Simulation summary

According to LAK on r2SCAN geometries, an H atom (neighbours In at 1.78 Å (which has 3 O); nearest O at 2.73 and 2.77 Å) at an O vacancy with one H 2.6 Å away (charge 0; as H on metal; the missing O was bonded to 4 In; the metals nearest to the vacant site are In at 2.1 Å, In at 2.2 Å, In at 2.6 Å, In at 2.7 Å and Ga at 3.6 Å) in low-density a-InGaZnO4 model with ρ = 5.53 g·cm⁻³ (remark: a learned potential made the glass; this form is never the stable one in HSE06) has a s-channel spin population in the atom's projector augmented-wave sphere of 0.016 electrons. At the r2SCAN level, a Ga atom (neighbours O at 1.80, 1.84, 1.87 and 1.92 Å; nearest metal Zn at 2.91 Å; 5.99 Å from the defect) at an O vacancy holding one H (charge 0; as H on metal; the missing O was bonded to 2 In and 2 Zn; nearest metals Zn at 1.8 Å, In at 2.1 Å, Zn at 2.5 Å, In at 2.5 Å and Zn at 3.7 Å) in In-Ga-Zn oxide (amorphous, 3:1:1 metal atomic ratio) (remark: a learned potential made the glass; it may ionize in a larger cell; this form is never the stable one in HSE06) shows a s-channel spin population in the atom's projector augmented-wave sphere of 0.008 electrons, a p spin population ρp inside the atom's PAW sphere of 0.005 electrons and a d-orbital spin population in the atom's PAW sphere of 0.001 electrons. At the r2SCAN level, a Ga atom (neighbours O at 1.83, 1.94, 1.94, 1.95 and 2.07 Å; nearest metal Ga at 3.16 Å; 5.96 Å from the defect) at an O vacancy holding one H (charge 0; as H on metal; the missing O was bonded to 3 Ga; nearest metals Ga at 1.5 Å, Ga at 2.9 Å, Ga at 3.1 Å, Ga at 3.2 Å and Ga at 3.3 Å) in non-crystalline Ga-Zn oxide of metal composition Ga:Zn = 5:1 (remark: a learned potential made the glass; this form is never the stable one in HSE06) shows a s-channel spin population in the atom's projector augmented-wave sphere of 0.004 electrons, a p spin population ρp inside the atom's PAW sphere of 0.004 electrons and a d-orbital spin population in the atom's PAW sphere of 0.002 electrons.